{"compound": "orthorhombic CuO4Ru", "space_group": "Pnc2", "method": "HSE06", "total magnetic moment per atom [μ_B/atom]": 0.00}